crystal; symmetry; case; functional; remark; result
Al3Lu; #221; point defect Cl_i; PBEsol; "not checked against measurements; a host atom left its site as it relaxed; may not be converged with the cell's size"; "formation energy relative to the most stable Cl site in the extreme Al-rich limit, where a native defect has zero formation energy 1.74 eV; formation energy relative to the most stable Cl site in the extreme Lu-rich limit, where a native defect has zero formation energy 1.93 eV; defect formation energy relative to the lowest-energy Cl site, with chemical potentials halfway between their extremes 1.47 eV"
dinickel silicide; #62; point defect Cl_Si; PBEsol; not checked against measurements; "formation energy relative to the most stable Cl site in the extreme Ni-rich limit, where a native defect has zero formation energy 0.00 eV; formation energy relative to the most stable Cl site in the extreme Si-rich limit, where a native defect has zero formation energy 0.72 eV; defect formation energy relative to the lowest-energy Cl site, with chemical potentials halfway between their extremes 0.00 eV"